{"compound": "tetrakis(dimethylamino)hafnium (TDMAH) on clean ruthenium (10-10)", "system": "undissociated, 1.09 molecules/nm²", "method": "rev-vdW-DF2", "shortest Hf_ads–Ru_surf bond distance [Å]": 2.80}